Simulation summary

Within GFN1-xTB (tight binding), trigonal WZrSSe3 (P3m1) (remark: doubtful: it relaxed to a cell whose proportions differ from the given one's by over 8%) is found to have a volume of 21 A^3/atom.
Within GGA-PBEsol, Zn2SSe (P3m1) (+2% biaxial strain in the (0001) plane, other dimensions held) is found to have a calculated lowest direct band-gap energy E_dir of 1.297 eV.
Within vdW-DF-C09, A15 Mo3Ir (remark: doubtful: it includes the strain energy of another functional's geometry) is found to have an E_f of -0.1 eV per atom.
Within r²SCAN, monoclinic LiFeBO3 (Cc) is found to have a magnetic moment of 0.7 μB per atom.
Within GGA-PBE, cubic perovskite SrZrO3 (remark: doubtful: it includes the strain energy of another functional's geometry) is found to have a total-energy difference E − E_Cmcm of 44.68 meV per atom.
monoclinic Ni3In2Bi2 (C2/m) ((010)-plane biaxial strain: +2.4%, cell clamped out of plane) was studied in GGA-PBEsol, where its average nearest-neighbor distance equals 2.633 Å, its smallest first-neighbour distance of nickel equals 2.608 Å and its maximum first-shell bond length around nickel equals 2.933 Å.
wurtzite InAs was studied in PET-OMat-S (machine-learned potential), where its bulk modulus B0 equals 48 GPa. When InAs (4-coordinated, F-43m) is measured, the bulk modulus is 59.2 GPa.
Within GGA-PBEsol, VS2 (Pa-3) is found to have a magnetic moment of 0.5 μB per atom.